Computed values

We ran DFT-r2SCAN on Ag$_{2}$Au$_{3}$ [P4/m] and found that its mean Bader charge (Ag) is 0.24 e and its mean Bader charge (Au) is -0.16 e.
When kappa-Hf$_{9}$Mo$_{4}$P is calculated with DFT-r2SCAN, the calculated band gap with spin-orbit coupling is 0.00 eV.
When CRh$_{2}$Y$_{6}$ [P2$_{1}$/c] is calculated with DFT-r2SCAN, the bulk modulus is 65 GPa.
We ran r2SCAN+SOC on Br$_{4}$MgNa$_{2}$ [Cmmm] and found that its valence spin splitting is 0.00 meV, its valence spin splitting coefficient α is 0.00 eV Å, its conduction spin splitting is 0.00 meV and its conduction spin splitting coefficient α is 0.00 eV Å.
When InPd$_{5}$ [P$\bar{6}$2m] is calculated with DFT-r2SCAN, the formation energy is -0.33 eV per atom.
We ran DFT-r2SCAN on Zr2Cu5Zn5 [Pmmm] and found that its states at the Fermi level per eV per atom of its element (Zr 4d) is 0.91, its states at the Fermi level per eV per atom of its element (Cu 3d) is 0.080 and its states at the Fermi level per eV per atom of its element (Zn 3d) is 0.008.
When Au$_{4}$BaGaIn$_{2}$ [R$\bar{3}$m] is calculated with DFT-r2SCAN, the interband ε2 (0.5 eV) is 63, the interband ε2 (0.75 eV) is 56, the interband ε2 (1 eV) is 43, the interband ε2 (1.25 eV) is 34, the interband ε2 (1.5 eV) is 34 and the interband ε2 (2 eV) is 25.
We ran r2SCAN+rVV10 on C$_{18}$H$_{12}$FNO$_{3}$ [P$\bar{1}$] and found that its electron effective mass is 5.50 electron masses.
We ran DFT-r2SCAN on Ba$_{2}$Ga$_{4}$Pt$_{3}$Zn [P$\bar{4}$m2] and found that its states at the Fermi level per eV per atom of its element (Ba 5d) is 0.54, its states at the Fermi level per eV per atom of its element (Pt 5d) is 0.27, its states at the Fermi level per eV per atom of its element (Zn 3d) is 0.014, its states at the Fermi level per eV per atom of its element (Ga 4s) is 0.059 and its states at the Fermi level per eV per atom of its element (Ga 4p) is 0.62.
When Li6Ni2O7 [P-1] is calculated with r2SCAN+U, the mean Bader charge (Li) is 0.89 e, the mean Bader charge (Ni) is 1.53 e and the mean Bader charge (O) is -1.20 e.
We ran r2SCAN+U on BaCaF$_{6}$Ni [P$\bar{3}$1c] and found that its distance to the next valence band of its spin is 0.00 eV and its distance to the valence top of the other spin is 0.12 eV.
When InIrLa [C2/m] is calculated with DFT-r2SCAN, the reflectance (450 nm) is 48 %, the reflectance (550 nm) is 50 %, the reflectance (633 nm) is 49 % and the reflectance (650 nm) is 50 %.